First-principles data

## diamond-cubic Ge, S at a substitutional site next to interstitial O, at the measured lattice, charge +1, spin 1/2, about C1 symmetry, nucleus: S with 3 Ge at 2.34 to 2.47 Å, part of the defect, 2.88 Å from the atom with the most spin
PBEsol on HSE06 geometries results
³³S NQCC: 12.2 MHz
Voronoi spin population of the atom: 0.064 electrons

## HfZrO4 [Pc], S on O's site, polar orthorhombic phase, Hf and Zr in alternate (001) planes, charge +3, spin 1/2, on the O site with 2 Hf and 1 Zr at a mean 2.11 Å, about C1 symmetry, nucleus: S with 1 O at 1.64 Å, 1 Zr at 2.46 Å and 3 Hf at 2.51 to 3.03 Å, part of the defect and with the most spin
PBEsol on HSE06 geometries results
remark: this charge is never the stable one
³³S NQCC: 45.2 MHz
Voronoi spin population of the atom: 0.415 electrons